{"formula": "an O vacancy with added NH near the interface of SiO2 on relaxed Si0.25Ge0.75(001)", "case": "0.0 Å into the amorphous SiO2 from interface 1", "xc": "r²SCAN", "remark": "one site in one model; not checked against measurements", "NH-radical binding energy (bound if >0), q = 0 before and after binding [eV]": 5.28, "binding energy (positive if bound) relative to a free NH radical, Fermi level at the VBM of Si₀.₂₅Ge₀.₇₅ [eV]": 5.28, "E_b relative to an isolated NH radical (positive if bound), E_F at midgap of Si₀.₂₅Ge₀.₇₅ [eV]": 5.28, "binding energy relative to the gas-phase NH radical (positive when bound), Fermi energy at the CBM of Si₀.₂₅Ge₀.₇₅ [eV]": 5.28}
{"formula": "WO₃(001) (monoclinic, clean surface)", "case": "ordered monolayer of the carboxylic acid C7H5F9O2 (R-COOH → RCOO* + H*, R = 1H,1H,2H,2H-perfluorohexyl, H* on a surface anion)", "xc": "r2SCAN+rVV10 on rev-vdW-DF2 geometries", "remark": "this kind of calculation missed its lab check; at one density or more, protons moved, so the layer isn't quite the equation's product", "coverage Γ with the lowest energy per adsorbed molecule (1.84 or 3.69) [molecules/nm²]": 3.69}
{"formula": "N on O's site near the interface of SiO2 on Si(001)", "case": "distance to interface 2 = 0.5 Å, in a-SiO₂, Si coordination number 2", "xc": "TASK", "remark": "one site in one model; one charge is only metastable; includes a wider rearrangement of the stack; the same calculation in HSE06 missed its lab check", "energy of the +1/0 charge transition level above the valence-band maximum of silicon [eV]": -1.73}
{"formula": "H₃PO₄-induced splitting of Ti(OH)₃-OTi(OH)₃ (TiO₂ model cluster) at its Ti–O bond under aqueous conditions", "case": "2 additional explicit H₂O, etchant at 1 mol L⁻¹, path starting with binding of the new group at the metal center", "xc": "ωB97M-V/SMD//B3LYP-D4", "remark": "this method missed its lab check; B3LYP-D4 and ωB97M-V disagree, so the saddle may be misplaced; the metal has fewer neighbors than in many solids, so may react far more easily than its film; the metal may hold too few waters; ωB97M-V's barriers on metals are below measured ones; forms with a further bridge, which can be much lower, were left out", "gas-phase electronic contribution to ΔG‡ at 25 °C [kJ/mol]": 36.0, "contribution of implicit solvation to the free energy of activation at 25 °C [kJ/mol]": 38.0, "ZPE correction to the activation free energy at 25 °C [kJ/mol]": -12.8, "thermal enthalpy correction to ΔG‡ (excluding ZPE) at 25 °C [kJ/mol]": 2.2, "entropic contribution (−TΔS‡) to the Gibbs free energy of activation at 25 °C [kJ/mol]": -7.8}
{"formula": "amorphous In2O3", "case": "O atom (bonded to 4 In; 2.69 Å from the defect) at an O vacancy (charge +2; the missing O was bonded to 3 In; nearest metals In at 2.2 Å, In at 2.3 Å, In at 2.4 Å, In at 3.1 Å and In at 3.2 Å)", "xc": "HSE06 on r2SCAN geometries", "remark": "such values missed their lab check; a learned potential made the glass", "¹⁷O NMR quadrupolar coupling parameter C_Q [MHz]": -2.27}
{"formula": "wurtzite AlN with Mg on 8.33% of the cation sites and Zr on 8.33% of the cation sites", "case": "(0001) film at -1% biaxial strain, one quasi-random Al40Mg4Zr4N48 cell, uniform polarization reversal through the layered hexagonal structure", "xc": "HSE06 on r2SCAN+rVV10 geometries", "remark": "not checked against measurements", "activation barrier for ferroelectric switching [meV per formula unit]": 389.2}
{"formula": "ferroelectric orthorhombic hafnium dioxide", "case": "La_Hf–Hᵢ center, charge -1, spin 1/2, about C1 symmetry, nucleus: O with 2 Hf at 2.00 to 2.03 Å and 1 La at 2.40 Å, 2.47 Å from the atom with the most spin", "xc": "PBEsol on HSE06 geometries", "remark": "this charge is never the stable one; the electron may be partly the host's own", "¹⁷O isotropic hyperfine coupling constant [MHz]": -6.25, "electron–nuclear dipolar coupling constant T for ¹⁷O (A∥ = A_iso + 2T) [MHz]": -6.09, "¹⁷O NQCC [MHz]": 0.88, "Voronoi atomic spin population ρ [electrons]": 0.041}
{"formula": "HfZrO₄ (hafnium zirconate)", "sg": "Pc, monoclinic", "case": "Al_Hf–La_Hf center, polar orthorhombic phase, Hf and Zr in alternate (001) planes, charge -1, spin 1/2, about C1 symmetry, nucleus: Zr with 7 O at 2.06 to 2.29 Å, 3.55 Å from the atom with the most spin", "xc": "r2SCAN on HSE06 geometries", "remark": "this charge is never the stable one; the isotropic part lacks core polarization; in a test radical the isotropic part was over 25% off the all-electron value", "axial hyperfine parameter b of ⁹¹Zr (defined by A∥ = a + 2b) [MHz]": -0.47}
{"formula": "amorphous SiO₂ containing 1.4 free OH per nm²", "case": "ligand transfer O* + CF4 → O-CF3* + F*, which hands F to a top Si atom (originally bonded to 4 O), in-plane supercell area: 1.45 nm2", "xc": "RPBE//r2SCAN+rVV10", "remark": "not checked against measurements; a lower path may exist; one patch of a glass that a learned potential made; the site is in a strained three-membered ring; the surface is metastable, as it has a lower form", "ΔE‡ relative to the adsorbed state [eV]": 3.02, "transition-state energy relative to the separated reactants [eV]": 3.30, "E_b,rev [eV]": 3.56, "maximum energy climb along the reaction path, from any state to a later one [eV]": 3.30}
{"formula": "bilayer of H-MoSeTe (Te-Mo-Se from the bottom) on H-MoSeTe (Se-Mo-Te from the bottom) sliding from AbA BaB to AbA CbC stacking", "case": "registry given bottom first, anions in caps", "xc": "r2SCAN+rVV10", "remark": "not checked against measurements", "maximum shear stress along the interlayer sliding path out of AbA BaB [MPa]": 724}
{"formula": "polar Pca2₁ HfO₂ with cation-site fractions of 3.12% Si and 3.12% Ce", "case": "fully relaxed, one Hf₃₀SiCeO₆₄ SQS, uniform switching through the tetragonal P4_2/nmc structure", "xc": "HSE06 on r2SCAN+rVV10 geometries", "remark": "the tetragonal structure is distorted", "theoretical band gap (at the transition state) [eV]": 4.03}
{"formula": "hydrogen interstitial close to the amorphous Al₂O₃/amorphous SiO₂ interface", "case": "1.5 Å from interface 1 in a-Al₂O₃, bonded to 1 O for q = +1 and to 2 Al for q = -1", "xc": "HSE", "remark": "one site in one model; a metastable level; the H stays a proton, with its electrons on the stack's own atoms; its depth differs with its charge; this method missed its lab check", "+1/0 CTL referenced to the VBM of amorphous Al₂O₃ [eV]": 5.37, "E_c − E(+1/0), amorphous Al₂O₃ [eV]": 0.07, "+1/0 CTL referenced to the VBM of amorphous SiO₂ [eV]": 5.89, "E_c − E(+1/0), amorphous SiO₂ [eV]": 1.58, "0/-1 CTL referenced to the VBM of amorphous Al₂O₃ [eV]": 2.24, "E_c − E(0/-1), amorphous Al₂O₃ [eV]": 3.20}
{"formula": "GaN (gallium(III) nitride)", "case": "Mn_Ga–Beᵢ center, charge +1, spin 5/2, about Cs symmetry, nucleus: N with 1 Be at 1.66 Å, 3 Ga at 1.98 to 2.06 Å and 1 Mn at 2.18 Å, 2.18 Å from the atom with the most spin, mean of 2 alike", "xc": "HSE", "smallest-magnitude principal value of the ¹⁴N hyperfine tensor [MHz]": 2.31, "¹⁴N principal hyperfine coupling constant (middle by magnitude) [MHz]": 2.50, "¹⁴N hyperfine A-tensor eigenvalue with the largest absolute value [MHz]": 3.74, "core polarisation term of the ¹⁴N isotropic HFCC [MHz]": -0.38}
{"formula": "BN (boron nitride)", "sg": "F-43m, cubic", "case": "primary knock-on nitrogen atom, PKA coordinated by 4 B, 184-atom supercell, 0 K, recoil direction [-0.2 -1 -0.57], 29° from the direction to a bonded neighbor, impact parameter 0.8 Å with the B atom 1.4 Å ahead", "xc": "r2SCAN molecular dynamics", "remark": "not checked against measurements", "stored energy of the relaxed damage for a recoil energy of 35.7 eV [eV]": 14.61}
{"formula": "bare (0001)-oriented β-Si₃N₄ surface", "case": "N atom (bonded to N and O) of intact adsorbed N2O, 0.67 nm⁻² coverage", "xc": "r2SCAN ΔSCF on r2SCAN+rVV10 geometries", "remark": "its lab check passed, but had no case like this; the surface is metastable, as it has a lower form; less sure, as electrons probably drifted into a level that the hole pulls down", "BE(N 1s) relative to E_vac of the surface prior to adsorption (single-line experimental calibration) [eV]": 406.57, "N 1s core-level shift with respect to the substrate line [eV]": 3.93, "final-state term of ΔE_B(N 1s) relative to the substrate peak [eV]": -0.26}
{"formula": "reaction Al(N(CH3)2)3* → Al(N(CH3)2)2* + N(CH3)2* on Al-terminated RuAl(100) precovered with 2.5 (Cp) per nm²", "case": "periodic surface cell of 1.61 square nanometres", "xc": "harmonic transition-state theory on RPBE//rev-vdW-DF2", "remark": "may be too fast, as any rise to the separated fragments isn't counted; the reactant is unbound in this method, so this means little", "log10 k_f(200 °C) in s⁻¹": 13.0, "log10 k_f(300 °C) in s⁻¹": 13.1, "log10 k_f(400 °C) in s⁻¹": 13.1}